crystal  space group  method  L* (CIELAB colour)  a* value  color parameter b*  colour coordinate C* (CIELAB)
barium palladium germanide BaPdGe₂  Pmmn, orthorhombic  r²SCAN  70  0.00  1  1